Simulation summary

We ran hybrid DFT (HSE06) on SbPO5 [C2/c] and found that its theoretical largest gap near E_F is 4.871 eV and its theoretical energy gap between occupied and unoccupied states is 4.871 eV.

When the O4 P1 V1 (100) surface [No. 82] (slab thickness = 7.9 Å) is calculated with DFT (PBE), the total magnetic moment per atom is 0.33 μB per atom.

We ran DFT (PBEsol) on a neutral Ba vacancy (V_Ba) (site 1 of 3) in Ba5SrO6 (barium strontium oxide) [No. 12] (24-atom cell, μ_i = μ_i(pure element)) and found that its formation enthalpy is 6.64 eV.

When the wurtzite zinc monoxide (10-10) surface (slab thickness = 5.6 Å) is calculated with DFT (PBEsol), the γ_surf is 0.92 J/m2.

When a neutral Ca vacancy in antiperovskite Ca3SnO [Pm-3m] (35-atom cell) is calculated with DFT (PBE), the theoretical energy gap between occupied and unoccupied states is 0.000 eV.

When the ordered Sn0.5Ge0.5O2 (001) surface [No. 113] (slab thickness = 6.1 Å) is calculated with PBE0@PBE, the theoretical E_g is 3.77 eV.

When a Zn dopant on a Mg site (Zn_Mg) (next to 1 S and 3 Te) in Mg3 S2 Te1 [No. 156] (1-in-12 replacement) is calculated with DFT (LDA) (remark: doubtful: it includes the strain energy of another functional's geometry), the ΔE_sub is 0.71 eV.

When a neutral Na-on-Au antisite defect (Na_Au) in NaAu2 intermetallic [No. 227] (Na-rich case, periodic cell with 24 atoms) is calculated with PET-MAD-S 1.6 (machine-learned potential), the formation enthalpy is -0.23 eV.